Computed values

formula  space group  system  functional  remark  result
electron-impact fragmentation of POI gas into the cation PO⁺ and the atomic anion I⁻  -  -  B2GP-PLYP-D3(BJ)//ωB97X-D3(BJ)  not checked against measurements  thermochemical threshold E_th(0 K) 7.75 eV
isolated neutral Nb–Mo diatomic system  -  lowest-energy electronic state found  scalar-relativistic r²SCAN  -  energy difference ΔE between the second-lowest and lowest electronic configurations found at a separation of 1.8 Å 0.34 eV; energy difference ΔE between the second-lowest and lowest electronic configurations found at a separation of 2 Å 0.26 eV
gaseous InEt2  -  name: diethylindium  PBE0-D3(BJ)//ωB97X-D3(BJ)  not checked against measurements  vertical ionization potential 6.57 eV; adiabatic IP 5.65 eV; vertical electron affinity 0.76 eV; adiabatic electron affinity EA_ad 1.18 eV; first VDE of the corresponding monoanion 1.38 eV
electron-impact fragmentation of RuH2Cl gas into the cation RuHCl⁺ and the atomic anion H⁻  -  -  ωB97M-V//ωB97X-D3(BJ)  not checked against measurements; a species has a lower, rearranged form  thermochemical threshold E_th(0 K) 10.28 eV
Al-doped monoclinic Hf0.5Zr0.5O2 (P21/c) with Al on 6.25% of cation sites and charge-compensating vacancies on 1.56% of O sites  -  in-plane lattice fixed to the polar phase's (001) plane at -3% biaxial strain, most stable orientation of this phase, one Hf15Zr15Al2O63 special quasirandom structure  r²SCAN+rVV10  not checked against measurements  short lattice constant of the pseudocubic cell 4.868 Å; intermediate-length cell edge in the pseudocubic setting 5.083 Å; max(a_pc, b_pc, c_pc) 5.388 Å
amorphous In-Ga oxide (In:Ga = 1:5)  -  O atom (bonded to 2 In and 2 Ga; 3.95 Å from the defect) at interstitial H (charge -1; as a hydroxyl; nearest metals Ga at 2.4 Å, Ga at 2.7 Å, In at 2.7 Å, Ga at 2.9 Å and Ga at 3.6 Å)  r²SCAN  such values missed their lab check; a learned potential made the glass; metals trap two of the electrons, and in HSE06 such forms are almost never as stable as charge +1; includes a lasting rearrangement of the glass; the sign means little, as η is near 1  C_Q (e²qQ/h) of ¹⁷O -4.17 MHz; electric field gradient asymmetry parameter 0.96
pristine α-Al2O3(0001)  -  ordered monolayer of the phosphonic acid C12H11O3P (R-PO(OH)2 → RPO3H* + H*, R = biphenyl-4-yl, H* on a surface anion)  optB88-vdW on rev-vdW-DF2 geometries  this kind of calculation missed its lab check; at one density or more, protons moved, so the layer isn't quite the equation's product; at one density or more, includes a rearrangement of the surface  molecular areal density of lowest energy per molecule (candidates 2.56, 3.41 and 5.11) 2.56 molecules/nm²
4H-silicon carbide  -  migration of the magnesium interstitial, path: the lowest for long-range travel within one plane, charge +2  HSE  not checked against measurements  lowest eigenvalue of the saddle-point elastic dipole tensor relative to the orientation-averaged ground state (positive for lattice expansion) -5.6 eV; second-largest eigenvalue of the migration dipole tensor P_sad − ⟨P_gs⟩, ground state averaged over its orientations, positive sign for dilation 0.1 eV; maximum eigenvalue of the elastic dipole difference P_saddle − ⟨P_gs⟩, with ⟨ ⟩ the average over orientations (positive = expansive) 22.7 eV
clean AlN(10-10) surface  -  N atom (in C4H12NSi; bonded to 2 C and Si, and to Al of the surface) of reacted SiMe2(NMe2)2 (split into C4H12NSi (on Al and N) and C2H6N (on Al)), coverage 1.08 × 10¹⁴ cm⁻²  r²SCAN ΔSCF on r²SCAN+rVV10 geometries  not checked against measurements; other products may be lower  N 1s core-level binding energy minus that of N bonded to 2 C and one Si in SiMe2(NMe2)2(g) 0.94 eV; initial-state contribution to the N 1s core-level shift relative to N bonded to 2 C and Si in gas-phase SiMe2(NMe2)2 2.30 eV; screening contribution to ΔBE(N 1s) relative to N bonded to 2 C and Si in gaseous (CH3)2Si[N(CH3)2]2 -1.36 eV
the gas-phase dissociative ionization e⁻ + PO2I → PO2 + I⁺ + 2 e⁻  -  -  CCSD(T)//ωB97X-D3(BJ)  not checked against measurements  thermochemical threshold E_th(0 K) 12.40 eV
NiAl (nickel monoaluminide)  Pm-3m  indium diffusion by exchange with a vacancy, occupying the Al lattice site, associated with a missing Al atom  r²SCAN  -  Q_Bader(In), lowest-energy state 0.27 e; magnetic moment of In in the lowest-energy state 0.0 Bohr magnetons; relaxation volume Ω_rel of the lowest-energy state 0.0 Å3; shortest In-Ni distance in the lowest-energy state 2.53 Å; shortest In-Al distance in the lowest-energy state 2.81 Å
the reaction RuCl(CO)* → Ru(CO)* + Cl* on Ru/Si-terminated CsCl-type RuSi(110)  -  -  r²SCAN+rVV10//rev-vdW-DF2  this method puts whole depositions too far uphill  surface reaction energy ΔE, each adsorbate in its own cell 0.90 eV
surface reaction Mo(OH)Cl3_ads → MoCl3_ads + OH_ads over Mo(110)  -  -  RPBE//rev-vdW-DF2  the path may rise further; only an estimate, as no saddle converged; further bonds break past the saddle; the top lies below the separated reactants or products  activation energy (E_a) relative to the adsorbed reactant state 0.15 eV
single Mo adatom on the Ru(0001) surface whose outermost layer is one-quarter Sn  -  -  RPBE  the same calculation in r2SCAN+rVV10 missed its lab check on metal adatoms; the added element's arrangement is assumed  adsorption energy relative to the free atom (negative = bound) -4.322 eV
gaseous Ni(allyl)2  -  -  ωB97M-V//PBE0-D3(BJ)  -  electronic ground-state spin multiplicity 1
reaction SiN(CH3)2* → N(CH3)2* + Si* on Si/Ti-terminated C54-TiSi2(131) (axes a < b < c)  -  -  optB88-vdW//rev-vdW-DF2  the same calculation in rev-vdW-DF2 missed its lab check  activation energy (E_a) relative to the adsorbed reactant state 0.31 eV
gas-phase abstraction Pt(MeCp)(CH3)3 + H → Pt(cyclo[C(CH2)CHCHCHCH])(CH3)3 + H2  -  -  ωB97M-V//ωB97X-D3(BJ)  this method missed its lab check on activation energies  Δ‡H at 298 K (doublet PES, referenced to separated reactants) 27.6 kJ mol⁻¹
TiN (titanium nitride)  -  titanium-vacancy-assisted migration of titanium-site zirconium, path: the lowest for long-range travel  GGA-PBEsol  a rival form or path lies close; not checked against measurements  energy barrier to migration with the cell volume changed hydrostatically by -1.5% 4.698 eV; energy barrier to migration with the cell volume changed hydrostatically by +1.5% 4.483 eV; diffusion barrier with -2% equibiaxial strain applied in the (001) plane (most favourable orientation) 4.506 eV; diffusion barrier with +2% equibiaxial strain applied in the (001) plane (most favourable orientation) 3.949 eV; E_m under [100] uniaxial stress at -1% strain (most favourable orientation) 4.457 eV; E_m under [100] uniaxial stress at +1% strain (most favourable orientation) 4.448 eV
monoclinic hafnium oxide  P21/c  F_{O}–Ti_{Hf}, most favourable atomic arrangement for each defect charge  r²SCAN  the supercell may bias an open shell's anisotropy; not checked against measurements  ∂E^f/∂ε_biax, (001) plane, tensile ε > 0, q = -1, E_F = VBM -22 meV/%; strain derivative of the defect formation energy under uniaxial tension along [100], charge state -1, Fermi level at the VBM -64 meV/%
isolated neutral Na–Zr diatomic system  -  lowest-energy electronic state found  scalar-relativistic r²SCAN  -  HOMO level at 0.5 Å separation -2.02 eV; HOMO level at 0.6 Å separation -3.54 eV; HOMO level at 0.7 Å separation -3.15 eV; HOMO level at 0.8 Å separation -4.22 eV; HOMO level at 0.9 Å separation -4.14 eV; HOMO level at 1 Å separation -3.51 eV
h-boron nitride  -  Mo_{B} center, each chemical potential set to the energy per atom of the pure element  rev-vdW-DF2 with HSE06 band edges  not converged with the cell's size; not checked against measurements  formation energy with the Fermi level at midgap 7.13 eV; favoured charge state with the Fermi energy at the middle of the band gap 1 e
ZrNiH  Cmcm  r2SCAN structure, axes a < c < b  r²SCAN  -  Sharvin conductance per unit area through the (001) plane 0.777 ×10¹⁵ S/m²; Sharvin conductance per unit area through the (100) plane 0.905 ×10¹⁵ S/m²; Sharvin conductance per unit area through the (010) plane 0.364 ×10¹⁵ S/m²; Sharvin conductance per unit area through the (110) plane 0.869 ×10¹⁵ S/m²; Sharvin conductance per unit area through the (101) plane 0.855 ×10¹⁵ S/m²; Sharvin conductance per unit area through the (011) plane 0.740 ×10¹⁵ S/m²
vacuum-separated Hf0.5Zr0.5O2 (100) slab containing 6 cation planes and constructed from the tetragonal structure (space group P42/nmc)  -  Miller indices referred to a 3.6 × 3.6 × 5.2 Å cell, alternating Hf and Zr planes, clean surface  r²SCAN on r²SCAN+rVV10 geometries  not checked against measurements; the film left that phase as it relaxed, and what it became depends on the search  surface excess energy per unit area relative to the parent crystal, averaged over both sides 1.288 J m⁻²; excess energy over the monoclinic bulk crystal (space group P21/c) 610.8 meV per cation; size of the vacuum-level shift from one face to the other 0.00 eV
the gas-phase dissociation GeH2(OMe)⁺ → GeH(OMe)⁺ + H  -  -  ωB97M-V//ωB97X-D3(BJ)  not checked against measurements  dissociation energy D_0 3.21 eV
amorphous Ga-Zn mixed oxide with a molar Ga-to-Zn ratio of 2:1  -  Zn atom (bonded to 4 O; to 5 O without the defect; 2.58 Å from the defect) at an O vacancy holding one H (charge +1; as H on metal; the missing O was bonded to 2 Ga and 2 Zn; nearest metals Ga at 1.8 Å, Zn at 2.1 Å, Ga at 2.4 Å, Zn at 2.6 Å and Ga at 3.4 Å)  HSE06 on r²SCAN geometries  such values missed their lab check; a learned potential made the glass  ⁶⁷Zn quadrupole coupling C_Q (eQV_zz/h) -31.1 MHz
Mo_int inside the layer in free-standing Janus MoSSe monolayer (2H phase)  -  -  HSE  the same atoms are lower as another defect; such values missed their lab check  E(0/-1) - E_VBM 1.93 eV; E_CBM - E(0/-1) 0.17 eV; vacuum-referenced (0/-1) charge transition level -4.13 eV; E(-1/-2) - E_VBM 2.34 eV; E_CBM - E(-1/-2) -0.23 eV; vacuum-referenced (-1/-2) charge transition level -3.73 eV
tetragonal (P42/nmc) HfO2 with Si on 6.25% of the cation sites  -  clamped to the polar phase's (111) plane at -1% biaxial strain, in its own lowest orientation, one quasi-random Hf30Si2O64 cell  r²SCAN+rVV10  the tetragonal cell is distorted, and is tetragonal only on average  cell volume divided by the number of cation sites 33.14 Å3; σ_∥ (mean in-plane stress, tensile positive) 1.7 GPa
isolated neutral Rh–Cs diatomic system  -  energies in the center-of-mass system, collision at zero impact parameter, lowest state found  scalar-relativistic MP2  not checked against measurements; less sure, as one determinant describes the pair poorly  classical turning point at 300 eV 0.980 Å
bare (100)-oriented copper surface  -  ordered monolayer of the alkyne C10H18 (R-C≡CH → RCC* + ½ H2, R = octyl), 3.94 molecules/nm², 1 per cell  rev-vdW-DF2  -  number of gauche defects in the tails 0 per cell; average number of bonds to the surface 6 per molecule; bond length ⟨r(C_mol–Cu_surf)⟩ 2.13 Å
amorphous Ga-Zn mixed oxide with a molar Ga-to-Zn ratio of 1:1  -  O atom (of a hydroxyl; neighbours Ga at 1.90 Å (which has 4 O), Zn at 2.14 Å (4 O), Zn at 2.33 Å (4 O); H at 0.989 Å; 0.99 Å from the defect) at interstitial H (charge +1; as a hydroxyl; nearest metals Ga at 2.4 Å, Ga at 2.6 Å, Zn at 2.6 Å, Zn at 2.6 Å and Zn at 2.6 Å)  r²SCAN  such values missed their lab check; a learned potential made the glass; includes a lasting rearrangement of the glass  C_Q (e²qQ/h) of ¹⁷O -5.29 MHz; electric field gradient asymmetry parameter 0.12
substitutional fluorine impurity (F_O) in amorphous In-Ga-Zn-O of composition In:Ga:Zn = 5:1:3  -  O site originally coordinated by two Zn at 1.90 and 2.10 Å and two In at 2.11 and 2.15 Å  r²SCAN  a learned potential made the glass; not checked against measurements; one site in one model; in a larger cell the conduction band may take its electrons  E_CBM - E(+1/-1) -1.59 eV
gas-phase dissociative electron attachment e⁻ + AlCl(OSiMe3) → AlCl + OSiMe3⁻  -  -  CCSD(T)//ωB97X-D3(BJ)  not checked against measurements  thermochemical threshold E_th(0 K) 0.69 eV